Calculated properties

We ran DFT-PBEsol on intermetallic TaCu<sub>2</sub>Al (space group P4/mmm) and found that its frequency of the lowest Γ-point optical mode (negative values denote imaginary frequencies) is 133.9 cm^-1.